{"compound": "Cs4Ca4AsPSb2", "space_group": "I4mm", "method": "r²SCAN", "elastic Debye temperature [K]": 164.7}
{"compound": "La2Au3Cu", "space_group": "Pmm2", "method": "r²SCAN+rVV10", "density of states within about 0.4 eV of the Fermi level [states/eV per atom]": 0.661}
{"compound": "Cs2BiF6", "space_group": "P-3m1", "method": "r²SCAN+SOC", "remark": "doubtful: the average over energy may be far from the value at the Fermi level itself, and can even change the other way", "density of states within about 0.2 eV of the Fermi level [states/eV per atom]": 0.572}
{"compound": "IrNiCu2 (110) surface", "space_group": "P4mm", "system": "d_slab = 7.4 Å", "method": "HSE12s", "work function [eV]": 4.70}
{"compound": "TlCdInBr6", "space_group": "P312", "method": "SG4", "remark": "doubtful", "electron effective mass [m_e]": 0.57}
{"compound": "CaNiGa2 (110) surface", "space_group": "Cmcm", "system": "d_slab = 7.4 Å", "method": "vdW-DF", "remark": "doubtful", "density of states within about 0.2 eV of the Fermi level [states/eV per atom]": 0.435}
{"compound": "SnI2O6F2", "space_group": "P2_1", "system": "neutral vacant I site (Vac_I) (site 2 of 2), 44-atom cell, chemical potentials of the pure elements", "method": "SevenNet-0+D3(BJ) (machine-learned potential)", "formation energy [eV]": 4.17}
{"compound": "cesium hexabromouranate(IV) (Cs2UBr6)", "space_group": "Fm-3m", "system": "Ta substitutional on U (Ta_U), substituted fraction x = 1/4", "method": "PBEsol+SOC", "remark": "doubtful", "net spin moment of the cell [μB]": 4.944, "largest spin moment on one atom [μB]": 1.666, "largest orbital moment on one atom, in size [μB]": 3.144}
{"compound": "Ti2Pd2InSb", "space_group": "Fdd2", "system": "Cd substitutional on In (Cd_In), substituted fraction x = 1/4", "method": "MACE-MPA-0 (machine-learned potential)", "substitution energy [eV]": 0.74}
{"compound": "CoNi7", "space_group": "P-6m2", "system": "neutral Ni vacancy (site 3 of 3), 24-atom cell, Ni-rich", "method": "PBEsol", "formation energy [eV]": 1.67}
{"compound": "HfPd9Sn2", "space_group": "P4/mmm", "system": "Zn substitutional on Sn (Zn_Sn), substituted fraction x = 1/4", "method": "vdW-DF2", "remark": "doubtful: it includes the strain energy of another functional's geometry", "substitution energy [eV]": -0.02}
{"compound": "Mn4Fe2GeSi", "space_group": "P-4m2", "system": "neutral Si-on-Mn antisite (site 3 of 3), 32-atom cell, from the pure elements", "method": "PBEsol", "remark": "doubtful", "formation energy [eV]": 1.51}
{"compound": "ZnSnPSb", "space_group": "I2_12_12_1", "system": "Se substitutional on P (Se_P), substituted fraction x = 1/8", "method": "r²SCAN", "lattice constant a [Å]": 6.014, "lattice constant b [Å]": 6.033, "lattice constant c [Å]": 12.03, "mean distance from the doped site to its 4 nearest neighbours [Å]": 2.671, "change in volume per atom [%]": 1.641}
{"compound": "Cs2InBiI6", "space_group": "R-3", "system": "Pb substitutional on Bi (Pb_Bi), substituted fraction x = 1/4", "method": "HSE06", "calculated widest gap near the Fermi level [eV]": 0.834, "calculated gap between filled and empty levels [eV]": 0.000}
{"compound": "MgY2Ag (110) surface", "space_group": "P4/mmm", "system": "d_slab = 10.4 Å", "method": "PBEsol", "density of states within about 0.2 eV of the Fermi level [states/eV per atom]": 1.093}
{"compound": "LaY5As6 (010) surface", "space_group": "C2/m", "system": "d_slab = 18.5 Å", "method": "HISS", "work function [eV]": 4.09}